{"formula": "amorphous indium-zinc oxide (2:1 In:Zn)", "case": "In atom (bonded to 5 O; to 6 O without the defect; 2.10 Å from the defect) at an O vacancy with one H 3.1 Å away (charge -1; as H on metal; the missing O was bonded to 3 In; the metals nearest to the vacant site are In at 1.5 Å, In at 2.1 Å, In at 2.4 Å, Zn at 2.4 Å and In at 3.6 Å)", "xc": "r2SCAN meta-GGA", "remark": "such values missed their lab check, which had only other elements; a learned potential made the glass; it may ionize in a larger cell; metals trap two of the electrons, and in HSE06 such forms are almost never as stable as charge +1; includes a lasting rearrangement of the glass", "¹¹⁵In NQCC (C_Q) [MHz]": -275, "quadrupolar asymmetry parameter ηQ": 0.80}
{"formula": "hydroxylated (001) surface of monoclinic HfO2 with 7.6 bridging OH groups per nm²", "case": "band of the O-H stretch of OH bonded to two Hf (2 modes per cell) at the reacting site after the step O-H* + O-HfCl3* → (O)2HfCl2* + HCl (earlier: HfCl4 binds at O-H and loses Cl as HCl; one surface proton had also moved), 1.1 nm² cell", "xc": "GGA-PBEsol", "remark": "not checked against measurements; the product may have lower forms", "infrared band strength per cell for out-of-plane polarisation [km/mol]": 15}
{"formula": "NiSi2 (nickel disilicide)", "sg": "No. 225", "case": "one C atom captured by the Ni monovacancy, C next to 4 Si, including the vacancy's formation, C taken from diamond, removed Ni referred to the pure element", "xc": "PBEsol on rescaled r2SCAN geometries", "remark": "not checked against measurements", "solution energy E_sol excluding zero-point energy [eV]": 4.29}
{"formula": "α-aluminum oxide", "sg": "No. 167", "case": "C_Al–Ca_Al pair, charge -3, spin 1/2, about C1 symmetry, nucleus: Al with 6 O at 1.81 to 2.04 Å, 2.78 Å from the atom with the most spin", "xc": "HSE06 hybrid DFT", "remark": "the isotropic part lacks core polarization", "²⁷Al principal hyperfine constant Aii (smallest in magnitude) [MHz]": 36.9, "aluminum-27 A-tensor principal value ranked second by magnitude [MHz]": 37.5, "largest-magnitude principal component of A(²⁷Al) [MHz]": 45.9}
{"formula": "bixbyite In2O3", "sg": "Ia-3", "case": "Rh on In's site, on the In site with 6 O neighbours at a mean 2.18 Å, net spin 2 μB at charge +2 and 1 μB at charge +1", "xc": "DD-r2SCAN", "generalised configuration coordinate offset ΔQ between the +2 and +1 charge states [amu^½ Å]": 2.01, "peak atomic displacement for the +2/+1 charge-state pair [Å]": 0.17}
{"formula": "single W adatom at a close-packed step on the Ta(110) surface", "xc": "transition-state theory on r2SCAN+rVV10 with PBEsol's prefactor", "remark": "this method missed its lab check on barriers; the program warned about an electronic state; the slab's magnetism may be an artefact", "hop-over (roll-over) step-descent rate per path at 25 °C [s⁻¹]": 4.7e-30, "hop-over (roll-over) step-descent rate per path at 100 °C [s⁻¹]": 1.1e-21, "hop-over (roll-over) step-descent rate per path at 250 °C [s⁻¹]": 4e-12, "hop-over (roll-over) step-descent rate per path at 400 °C [s⁻¹]": 7.9e-07}
{"formula": "amorphous indium-gallium oxide (2:1 In:Ga)", "case": "In atom (bonded to 5 O at 2.05 to 2.27 Å), defect-free, quenched sample 8", "xc": "LAK on r2SCAN geometries", "remark": "such values missed their lab check, which had only other elements; a learned potential made the glass", "¹¹⁵In NQCC (C_Q) [MHz]": -185}
{"formula": "the gas-phase reaction CH2CCHCHCHCCH → CH2CCHCCCCH + H2", "xc": "RPBE//PBE0-D3(BJ)", "remark": "not checked against measurements", "reaction enthalpy ΔrH at T = 298 K [kJ/mol]": 151.5}
{"formula": "HCOOH(ads) → COOH(ads) + H(ads) on Mo(321) at a N(CH3)2 precoverage of 3.6 nm⁻²", "case": "1.11 nm² cell", "xc": "optB88-vdW//rev-vdW-DF2", "remark": "the same calculation in rev-vdW-DF2 missed its lab check on clean surfaces' barriers", "forward barrier Ea,fwd, referenced to the adsorbed reactant [eV]": 0.27, "ETS − E(separately adsorbed products) [eV]": 1.05, "change in transition-state energy from the clean surface, with both energies relative to the gas [eV]": 0.13}
{"formula": "pristine Rh(111)", "case": "ordered monolayer of the sulfonic acid C8H18O3S (R-SO3H → RSO3* + ½ H2, R = octyl)", "xc": "rev-vdW-DF2", "remark": "not checked against measurements; a small difference, which magnifies errors", "differential reaction energy per molecule from 3.22 to 4.02 molecules/nm² (negative = favorable) [eV]": -1.9, "differential reaction energy per molecule from 4.02 to 4.60 molecules/nm² (negative = favorable) [eV]": -1.9}
{"formula": "monoclinic (P21/c) HfO2 with Tm on 6.25% of the cation sites and compensating vacancies on 1.56% of the O sites", "case": "stress-free, one quasi-random Hf30Tm2O63 cell", "xc": "r2SCAN meta-GGA", "remark": "not checked against measurements", "smallest of the three pseudocubic lattice parameters [Å]": 5.132, "intermediate pseudocubic lattice constant [Å]": 5.197, "longest pseudocubic lattice parameter [Å]": 5.305}
{"formula": "amorphous In-Ga-Zn oxide (In:Ga:Zn = 2:1:3)", "case": "In atom (with a share of the trapped electrons; neighbours O at 2.07, 2.24, 2.24 and 2.61 Å; nearest metal Zn at 2.80 Å; 2.66 Å from the defect) at interstitial H (charge -1; as a hydroxyl; nearest metals Zn at 2.5 Å, In at 2.7 Å, Zn at 2.7 Å, Zn at 2.8 Å and In at 3.1 Å)", "xc": "HSE06 on r2SCAN geometries", "remark": "such values missed their lab check, which had only other elements; a learned potential made the glass; metals trap two of the electrons, and in HSE06 such forms are almost never as stable as charge +1; includes a lasting rearrangement of the glass", "¹¹⁵In NQCC (C_Q) [MHz]": -407, "quadrupolar asymmetry parameter ηQ": 0.13}
{"formula": "clean C54-TiSi2(001)", "case": "C atom (bonded to 4 C) of intact adsorbed dicobalt hexacarbonyl tert-butylacetylene, coverage 0.64 per nm²", "xc": "r2SCAN ΔSCF on r2SCAN+rVV10 geometries", "remark": "not checked against measurements; the thin slab distorts; the surface is metastable, as it has a lower form; partly dissociated, with a bond stretched by over 18%", "initial-state part of the C 1s shift (relative to C bonded to 4 C in gaseous CCTBA, after adding the adsorbate-free surface's work function) [eV]": -0.77}
{"formula": "[Sc(C3H3O4)(H2O)5]2+ cation in aqueous media", "case": "pentagonal bipyramidal, singlet, ligand bound by 2 carboxyl O, protonated at carboxyl O; ligand, in any protonation state: malonate", "xc": "B3LYP-D4/C-PCM with 12 explicit outer waters", "mean scandium–carboxyl oxygen bond length [Å]": 2.260, "mean Sc–O(H2O) bond length [Å]": 2.163, "number of hydrogen bonds donated to outer-sphere water molecules": 10, "number of hydrogen bonds accepted from outer-sphere water molecules": 2}
{"formula": "amorphous In-Ga oxide (In:Ga = 1:5)", "case": "O atom (bonded to 3 Ga at 1.87 to 1.98 Å), defect-free, quenched sample 5", "xc": "r2SCAN with semicore states", "remark": "such values missed their lab check; a learned potential made the glass", "nuclear quadrupole coupling constant C_Q of ¹⁷O [MHz]": 6.66}
{"formula": "NiSi", "sg": "Pnma", "case": "Sb migration by the vacancy mechanism, on Si's site, paired with a vacancy of Si, axes b < a < c", "xc": "optB86b-vdW on r2SCAN geometries", "remark": "not checked against measurements", "Eb(solute–vacancy), with Eb > 0 for attraction [eV]": 0.49}
{"formula": "the aqueous cleavage of the Ge-Si bond of Ge(SiH3)(OH)2-SiH3 (a cluster model of SiGe) by water", "case": "1 further explicit water, in pure water, direct path with no adduct", "xc": "LC-ωPBE-D3(BJ)/SMD//B3LYP-D4", "remark": "this method missed its lab check; the change with temperature is unreliable; ωB97M-V's barriers for Ge and SiGe are far above those from measured etch rates", "log10(k_Eyring/s⁻¹) per bond at 80 °C in pure water": -14.6, "log10(k_Eyring/s⁻¹) per bond at 160 °C in pure water": -10.7}
{"formula": "metathesis reaction TiH2F2 + BH3 → TiH3F + BH2F in the gas phase", "xc": "CCSD(T)//ωB97X-D3(BJ)", "remark": "not checked against measurements", "enthalpy change of the reaction at 298 K [kJ/mol]": 87.2}
{"formula": "alpha-quartz silica", "case": "F_O–Hf_Si pair, charge 0, spin 1/2, about C1 symmetry, nucleus: Hf with 3 O at 1.91 to 1.92 Å and 1 F at 1.99 Å, part of the defect, 2.94 Å from the atom with the most spin", "xc": "HSE06 hybrid DFT", "remark": "this charge is never the stable one; the isotropic part lacks core polarization", "isotropic hyperfine coupling constant of ¹⁷⁷Hf [MHz]": 157, "dipolar ¹⁷⁷Hf hyperfine coupling constant T (A∥ = a_iso + 2T) [MHz]": 16.8}
{"formula": "4H-silicon carbide", "case": "Be_Si–N_C pair, 4H polytype, charge 0, spin 1/2, on the hexagonal site of C and the hexagonal site of Si, about Cs symmetry, nucleus: Be with 2 C at 1.81 to 1.82 Å and 1 N at 1.89 Å, part of the defect, 2.22 Å from the atom with the most spin", "xc": "PBEsol on HSE06 geometries", "A_iso(⁹Be) [MHz]": 0.96, "⁹Be anisotropic hyperfine parameter b (A∥ = a + 2b) [MHz]": -1.18, "site spin magnetisation (Voronoi-cell integration) [electrons]": 0.055}
{"formula": "surface dissociation step CN(ad) → C(ad) + N(ad) on Ti5Si3(0001), Si/Ti termination", "xc": "harmonic transition-state theory on rev-vdW-DF2", "remark": "this method missed its lab check on barriers; the program warned about an electronic state; an adsorbed atom has sunk below the surface", "log₁₀(k_−1/s⁻¹), reverse step, per site with θ = 1 for each reacting adsorbate, T = 300 °C": -45.7}
{"formula": "HF on RuAl(100) with Al termination and an F precoverage of 14.9 per nm²", "case": "1.07 nm² cell", "xc": "rev-vdW-DF2", "remark": "this method missed its lab check on clean surfaces; the surface itself rearranges; an adsorbed state may be short-lived", "coverage-induced change in adsorption energy from the clean surface (positive if weaker) [eV]": 0.00}
{"formula": "interfacial diffusion of Ag along the Ti-terminated Ir(111)–TiN(111) coincidence boundary", "case": "matched at 16:13 surface cells, rotated by 13.9°, TiN strained by 0.8% and 0.8%", "xc": "GGA-PBEsol", "remark": "the same calculation in r2SCAN missed its lab check; an idealized interface; metastable, as the host can rebuild around the defect", "Ag_Ir–V_Ir pair migration barrier along [-101] [eV]": 2.71, "Ag_Ir–V_Ir pair migration barrier along [1-21] [eV]": 2.71}
{"formula": "reaction Al(N(CH3)2)3Cl* → Al(N(CH3)2)2Cl* + N(CH3)2* on Al-terminated D023-ZrAl3(110)", "xc": "harmonic transition-state theory on optB88-vdW//rev-vdW-DF2", "remark": "the same calculation in rev-vdW-DF2 missed its lab check on barriers", "log10(kf/s⁻¹) at 200 °C": 9.2, "log10(kf/s⁻¹) at 300 °C": 9.9, "log10(kf/s⁻¹) at 400 °C": 10.3, "log₁₀(k_−1/s⁻¹), reverse step, per site with θ = 1 for each reacting adsorbate, T = 300 °C": -0.8}
{"formula": "MoN (molybdenum mononitride)", "sg": "No. 62", "case": "Cl_i, most stable site, Cl takes a site of N and pushes that atom out, Cl next to 6 Mo and 7 N, host N displaced off the lattice sites", "xc": "r2SCAN meta-GGA", "shortest chlorine-molybdenum distance [Å]": 2.36, "shortest chlorine-nitrogen distance [Å]": 2.72, "off-centre distance of chlorine from the closest ideal nitrogen site (vacated) [Å]": 0.02}
{"formula": "a single Fe adatom on Ag(100)", "xc": "r2SCAN+rVV10", "exchange-reaction energy with a surface atom [eV]": -0.315}
{"formula": "hexagonal lanthana", "sg": "No. 164", "case": "Zr_La–V_O pair, charge -2, spin 3/2, on the O site with 4 La at a mean 2.39 Å, about C3v symmetry, nucleus: O with 5 La at 2.44 to 2.80 Å, 5.24 Å from the atom with the most spin, mean of 3 alike", "xc": "PBEsol on HSE06 geometries", "¹⁷O isotropic hyperfine coupling constant [MHz]": 0.51, "axial component of the ¹⁷O hyperfine tensor, (A∥ − A_iso)/2 [MHz]": 0.08, "oxygen-17 quadrupole coupling constant (QCC) [MHz]": 0.72, "site spin magnetisation (Voronoi-cell integration) [electrons]": -0.001}
{"formula": "H interstitial in amorphous In-Sn-O (In:Sn = 1:1)", "xc": "DD-PBE0", "remark": "a learned potential made the glass; leaves out levels buried in the valence band", "standard deviation among sites of the filled Kohn-Sham level of hydrogen, charge state -1 [eV]": 0.27}
{"formula": "planar-constrained layered hexagonal phase of AlN with 4.17% of the cations replaced by Zn and 4.17% of the anions by O", "case": "stress-free, one quasi-random Al46Zn2N46O2 cell", "xc": "r2SCAN+rVV10", "cell volume normalised by the number of cation sites [Å3]": 19.51, "c/a axial ratio": 1.261}
{"formula": "AlN (aluminum nitride)", "case": "Li_Al–V_N pair, charge -2, spin 1/2, about Cs symmetry, nucleus: N with 4 Al at 1.86 to 1.94 Å, 4.79 Å from the atom with the most spin, mean of 2 alike", "xc": "DD-PBE0 on HSE06 geometries", "a_iso(¹⁴N) [MHz]": 24.8, "¹⁴N anisotropic hyperfine constant b (A∥ = a + 2b) [MHz]": 1.92, "¹⁴N NQCC [MHz]": 0.13, "site spin magnetisation (Voronoi-cell integration) [electrons]": 0.050}
{"formula": "amorphous SiBCN with 8 at.% H (Si28B24N54C8H10 model)", "case": "reaction Si-C + CH3OH → Si-OCH3 + H-C of one molecule with one Si-C bond, at one 1.9 Å bond picked as typical, with the attacked Si bonded to 3 N and 1 C, and the leaving C to 2 B and 2 Si at angles of 99°, 107° and 119° to the bond, with the molecule beside it, before it reacts", "xc": "r2SCAN+rVV10", "remark": "the glass is a bond-switching model; other bonds change too", "d(Si–C) between the attacked and leaving atoms [Å]": 1.89, "separation between the Si under attack and the incoming molecule's O [Å]": 4.19, "distance of the transferred hydrogen atom from the molecule's oxygen atom [Å]": 1.07, "interatomic distance between the departing C and the migrating H [Å]": 5.31}
{"formula": "the reaction Ir(MeCp)(chd)* + O* → Ir(MeCp)* + cyclo[CH(O)CHCH2CH2CHCH]* on Ir(100)", "case": "chd: 1,3-cyclohexadiene", "xc": "harmonic transition-state theory on RPBE//rev-vdW-DF2", "remark": "an adsorbate's ring lies on the surface, and has nearly left its metal; the path may rise further; the barrier may be far too high, as the path may not begin at the reactant's lowest pose; only an estimate, as no saddle converged", "log10 of the forward rate coefficient in s⁻¹ per surface site at 200 °C, for unit coverages of the reactants": -3.3, "log10 of the forward rate coefficient in s⁻¹ per surface site at 300 °C, for unit coverages of the reactants": -0.5, "log10 of the forward rate coefficient in s⁻¹ per surface site at 400 °C, for unit coverages of the reactants": 1.5}